First-principles data

1. NbVAu (Fmm2): DFT (r2SCAN) absolute value of eQV_zz/h at the vanadium nucleus 2.03 MHz, highest V NQR frequency 0.422 MHz
2. Rb₃Li₃Sb₂ (R3̄m): r2SCAN+rVV10 computed minimum direct band gap 1.67 eV, computed fundamental gap including spin–orbit effects 1.42 eV
3. C₁₄H₂₈Al₄B₂Br₁₄N₄ (P1̄): r2SCAN+rVV10 number of 2p electrons per nitrogen atom in filled states 2.9, occupied N 2p band centre relative to the VBM -5.69 eV, number of 1s electrons per hydrogen atom in filled states 0.7, occupied H 1s band centre relative to the VBM -4.86 eV, number of 3p electrons per aluminum atom in filled states 1.0, occupied Al 3p band centre relative to the VBM -2.95 eV
4. TlH2PO4 (P-1): DFT (r2SCAN) computed minimum vertical band gap in the presence of SOC 4.33 eV
5. MgCo₂IrC (P4/mmm): DFT (r2SCAN) (remark: metallic, and in good metals electrons carry most of the heat) bulk modulus divided by modulus of rigidity 1.86, speed of sound (longitudinal) 5.78 km/s, shear wave velocity 3.24 km/s, vm 3.60 km/s, Debye temperature θD 470 K, minimum lattice thermal conductivity 1.3 W/mK
6. SrMoSiO₅ (C2/c): r2SCAN+U rigidity modulus 56.9 GPa, elastic modulus 149 GPa, negative ratio of transverse to axial strain 0.31, D_calc 4.72 g/cm^3, incompressibility K 128 GPa, universal elastic anisotropy index 2.3
7. NaPd6Si4 (P-6m2): DFT (r2SCAN) average Bader charge of Na 0.82 e, average Bader charge of Pd -0.53 e, average Bader charge of Si 0.59 e
8. Hf₂Pt₉Ge (P4/mmm): DFT (r2SCAN) average Bader charge of Hf 2.01 e, average Bader charge of Pt -0.53 e, average Bader charge of Ge 0.74 e
9. C14 LaOs₂: DFT (r2SCAN) La-5d N(EF) per eV per La atom 0.31, La-4f N(EF) per eV per La atom 0.098, Os-5d N(EF) per eV per Os atom 1.11
10. CaNpP₂ (R3̄m): DFT (r2SCAN) density of states at the Fermi energy including spin-orbit interaction 0.53 per eV per atom
11. NbCoP (Pnma): DFT (r2SCAN) Vzz(Nb) 3.51 ×10²¹ V/m², Nb-site field-gradient asymmetry parameter 0.99, absolute value of eQV_zz/h at the niobium nucleus 27.2 MHz, highest Nb NQR frequency 4.15 MHz, Vzz(Co) 1.54 ×10²¹ V/m², Co-site field-gradient asymmetry parameter 0.90
12. Mg₂NbPt₃Sb₃ (Cc): DFT (r2SCAN) electron density-of-states effective mass 0.54 m₀, conduction band effective density of states Nc at 300 K 1e+19 cm^-3, energy offset of the second conduction band from the first 0.42 eV, effective mass of holes 0.58 m₀, effective hole mass for density of states calculations 0.72 m₀, valence band effective density of states Nv at 300 K 1.5e+19 cm^-3
13. Li8HgGa2 (R-3m): DFT (r2SCAN) smallest gallium–gallium separation d_min 2.55 Å, smallest lithium–lithium separation d_min 2.60 Å, closest Li–Ga contact distance 2.77 Å, closest Li–Hg contact distance 2.79 Å
14. Ba₂CaB₆O₁₂ (R3̄): DFT (r2SCAN) hydrostatic pressure coefficient of the energy gap 103 meV/GPa, computed band-gap deformation potential dE_g/d ln V -4.90 eV, computed direct-gap volume deformation potential aV -5.65 eV, incompressibility K 47.7 GPa
15. K₄TlCl₅ (Immm): r2SCAN+rVV10 shifted to the HSE06 gap na(589 nm) 1.69, refractive index n along [010] at λ = 589 nm 1.72, c-axis refractive index at 589 nm 1.69
16. Ca₅In₂As₆ (Pbam): r2SCAN+rVV10 enthalpy of formation -1.12 eV per atom